Compound	Symmetry	Case	Theory	Remark	Result
Ga8P5As3	P3m1	Al substituting for Ga (site 2 of 8), 1 in 24	r2SCAN+D3(BJ)	-	substitution energy -0.41 eV
VPd14Ga	P4/mmm	neutral Ga-on-Pd antisite (site 5 of 5), 32-atom cell	HSE06	-	DOS within ~0.4 eV of EF 0.573 states/eV per atom
LiFePb2O6	-	film with its surfaces parallel to the (010) planes, about 8 Å thick (on the ordered crystal's own axes), with Sn for the outermost Pb	HSE06	-	magnetization M 0.50 Bohr magnetons per atom
Zr6In2N	Fm-3m	-	GGA-PBEsol	-	DOS within ~0.4 eV of EF 0.993 states/eV per atom
PbPdF4	I4/mcm	neutral Pd interstitial, 24-atom cell	GGA-PBEsol	-	calculated energy separation between the highest filled and lowest empty states 0.026 eV
Cu3AgGe2S6	P1	-	GGA-PBEsol	-	heat of formation -0.32 eV/atom
W2Mo3S6Se4	Cm	atomically thin sheet, 2 layers	rVV10	-	E_vac − E_VBM 5.34 eV
pyrite-type PbO2	Pa-3	S substituting for O, 1 in 32	PBEsol+D3(BJ)	-	calculated energy separation between the highest filled and lowest empty states 0.061 eV
La2Cu9Mn3P7	P-6	P-site As (AsP) (next to 3 Cu and 6 Mn), 1 in 14	r²SCAN	not the ground state	DOS within ~0.4 eV of EF 0.210 states/eV per atom; spin polarization P close to the Fermi level -6.29 %; total spin moment ms of the cell 28.57 μB; maximum atom-resolved spin moment 4.160 μB
MoSi2-type Ti2Pd	-	-	GGA-PBEsol	-	DOS within ~0.4 eV of EF 0.763 states/eV per atom
Ra2CuPoO6	Fm-3m	neutral Cu vacancy (VCu), 40-atom cell, from the pure elements	mBEEF	doubtful: it includes the strain energy of another functional's geometry	defect formation enthalpy ΔHf 2.99 eV
SrHf2N3	C2/m	N-site Cl (ClN) (4-fold site), 1 in 15	r²SCAN	doubtful	substitution energy 3.12 eV
Nb5SiAs2	I4/mcm	-	r2SCAN+SOC	-	DOS within ~0.4 eV of EF 0.512 states/eV per atom
Mg4NiAu2(10-10) surface	R-3m	3.9 Å film	HSE06	-	work function 3.56 eV
LuPb2	I4/mmm	-	LDA (VWN)	-	DOS within ~0.2 eV of EF 0.934 states/eV per atom; Fermi velocity averaged over the Fermi surface 5.930 10⁵ m/s
Al2AsSb(010) surface	R-3m	7.6 Å film	GGA-PBEsol	-	DOS within ~0.2 eV of EF 0.449 states/eV per atom